DFT results

Within PBEsol on HSE06 geometries, interstitial vanadium in Si (charge +2, spin 3/2, about Td symmetry, nucleus: Si with 4 Si at 2.36 to 2.42 Å and 1 V at 2.76 Å, 2.76 Å from the atom with the most spin, mean of 6 alike) (remark: the isotropic part lacks core polarization) is found to have an isotropic HFCC of ²⁹Si of -0.60 MHz and an anisotropic ²⁹Si hyperfine constant b (A∥ = a + 2b) of -3.16 MHz. Within r²SCAN on HSE06 geometries, the C vacancy adjacent to antisite Si on the C sublattice (VC–SiC) in 4H-SiC (4H polytype, charge +1, spin 1/2, on the quasi-cubic site of C and the quasi-cubic site of C, about C1 symmetry, nucleus: Si with 2 C at 1.89 Å and 2 Si at 2.20 to 2.56 Å, 3.2 Å from the atom with the most spin) (remark: the isotropic part lacks core polarization) is found to have an isotropic HFCC of ²⁹Si of -203 MHz and an anisotropic ²⁹Si hyperfine constant b (A∥ = a + 2b) of -10.8 MHz. Within DD-PBE0 on HSE06 geometries, substitutional C on the Si site adjacent to substitutional B on the Si site (CSi–BSi) in beta-Si₃N₄ (charge +1, spin 1, about Cs symmetry, nucleus: Si with 4 N at 1.73 to 1.75 Å, 3.15 Å from the atom with the most spin, mean of 2 alike) (remark: the isotropic part lacks core polarization) is found to have an isotropic HFCC of ²⁹Si of 3.14 MHz and an anisotropic ²⁹Si hyperfine constant b (A∥ = a + 2b) of -0.50 MHz. Within r²SCAN on HSE06 geometries, substitutional Mg on the Si site adjacent to substitutional C on the Si site (MgSi–CSi) in α-quartz SiO₂ (#154) (charge -1, spin 1/2, about C1 symmetry, nucleus: Si with 4 O at 1.60 to 1.66 Å, 1.66 Å from the atom with the most spin) (remark: the isotropic part lacks core polarization) is found to have an isotropic HFCC of ²⁹Si of 40.1 MHz and an anisotropic ²⁹Si hyperfine constant b (A∥ = a + 2b) of -0.62 MHz.